First-principles data

formula  symmetry  functional  remark  energy relative to the P63/mmc phase [meV atom⁻¹]
delafossite copper gallium oxide  No. 166  HISS  doubtful: it includes the strain energy of another functional's geometry  -0.03
GaHf2C  No. 166  WC  doubtful: it includes the strain energy of another functional's geometry  17.21
magnesium cyanamide (MgCN2)  No. 122  PET-OMat-S (machine-learned potential)  -  67.22